[rev-vdW-DF2//r2SCAN+rVV10] molybdenum (110) surface, bare before adsorption, with 1.2 × 10¹⁴ S atoms/cm² adsorbed, reaction 1/2 S2(g) → S(surface), 0.84 nm² cell (remark: r2SCAN+rVV10 missed its lab check): integral reaction energy at this coverage, averaged from zero coverage = -3.75 eV
[HSE06 on r2SCAN geometries] InGaZnO4 in the amorphous phase, O atom (bonded to 1 In, 1 Ga and 2 Zn; 3.30 Å from the defect) at interstitial H (charge +1; as a hydroxyl; nearest metals In at 2.6 Å, In at 2.7 Å, Ga at 3.0 Å, Ga at 3.0 Å and Zn at 3.4 Å) (remark: such values missed their lab check; a learned potential made the glass): nuclear quadrupole coupling constant C_Q of ¹⁷O = 3.85 MHz
[CCSD(T)//ωB97X-D3(BJ)] the gas-phase dissociation WCpH → WH + Cp (remark: not checked against measurements): BDE at 0 K = 4.15 eV
[ωB97M-V/SMD//B3LYP-D4] scission of the Si–N bond in a corner Si(OH)-NH moiety of the Si4(NH)6 cage, a molecular model of silicon nitride with H substituents at the remaining corners, by aqueous OH⁻, 3 further explicit waters, etchant at 1 mol/L, associative path (remark: this method missed its lab check; the change with temperature is unreliable; ωB97M-V's Si-N barriers are far below those from measured etch rates): free energy of activation ΔG_act (80 °C, max. rise from reactants or any prior minimum) = 60.5 kJ/mol, log10 of the pseudo-first-order Eyring rate constant per bond in s⁻¹ at 80 °C and 1 mol/L etchant = 3.9
[CCSD(T)//ωB97X-D3(BJ)] gas-phase DI channel e⁻ + IrOF → 2e⁻ + IrF⁺ + O (remark: not checked against measurements; a large triples correction; includes a large, rough spin-orbit shift): minimum energy thermochemically required for the reaction at 0 K = 15.50 eV
[r2SCAN + Boltzmann transport with a constant relaxation time] hexagonal GaZnY in P6_3/mmc, r2SCAN structure (remark: this method missed its lab check on Hall coefficients for a constant mean free path; a component's sign depends on the scattering that is assumed): ordinary low-field Hall coefficient RH for B ∥ a at 295 K (negative for electrons) = 2.44 ×10⁻¹⁰ m³/C, low-field ordinary Hall coeff. (295 K, B ∥ c, n-type negative) = 3.87 ×10⁻¹⁰ m³/C, orientationally averaged weak-field ordinary Hall coefficient at 295 K = 2.92 ×10⁻¹⁰ m³/C
[rev-vdW-DF2] Mg in place of one Ru atom 3.0 Å below the Ru(10-10) surface: height h of Mg above the top atoms of the bare surface = -3.02 Å, off-site displacement of Mg = 0.01 Å, minimum Mg–Ru interatomic distance = 2.68 Å, Bader effective charge of Mg = 1.51 e, largest host-lattice atomic displacement u_max = 0.06 Å
[r2SCAN] non-crystalline In–Ga–Zn oxide with [In]:[Ga]:[Zn] = 1:3:6, O atom (bonded to 4 Zn at 1.91 to 2.08 Å), defect-free, quenched sample 1 (remark: such values missed their lab check; a learned potential made the glass): nuclear quadrupole coupling constant C_Q of ¹⁷O = 3.15 MHz, quadrupolar asymmetry parameter ηQ = 0.34